{"formula": "cubic Ca6Sn2NH", "sg": "Fm-3m", "case": "temperature: 600, bands: hse06, carriers: holes, doping: 19", "xc": "strained cells' stresses (r2SCAN)", "longitudinal modulus, as AMSET was given it [GPa]": 100}
{"formula": "Tl2Pt3Sb2O12", "sg": "C2/m", "xc": "r2SCAN+rVV10", "energy of formation [eV/atom]": -1.01}
{"formula": "ZnAs2Cl2", "sg": "P-3m1", "xc": "rev-vdW-DF2", "density [g/cm³]": 4.07, "energy above competing phases [meV/atom]": 37}
{"formula": "TiGe7O16", "sg": "P2", "xc": "HSE06", "theoretical band gap with spin-orbit coupling [eV]": 4.39}